Calculated properties

B3 MgS / hybrid DFT (HSE06) / net magnetic moment: 0.0 μB per atom
Hf<sub>3</sub>ZrO (C2/m, #12) / DFT (r2SCAN) / net magnetic moment: 0.0 μB per atom
GeSb<sub>4</sub>Se<sub>7</sub> (P-3m1, #164) / r²SCAN+rVV10 / net magnetic moment: 0.0 μB per atom
NiPdGa (C2/m) / DFT (r2SCAN) / net magnetic moment: 0.0 μB per atom
Ba4Y2O7 (P21/c) / DFT (r2SCAN) / net magnetic moment: 0.0 μB per atom
vacancy-ordered double perovskite Tl<sub>2</sub>ZrCl<sub>6</sub> / r²SCAN+rVV10 / net magnetic moment: 0.0 μB per atom
Co2Pt3 (I4/mmm) / DFT (r2SCAN) / net magnetic moment: 1.1 μB per atom
MoTe16Se7O56 (Cm) / HSE06+D3 / net magnetic moment: 0.0 μB per atom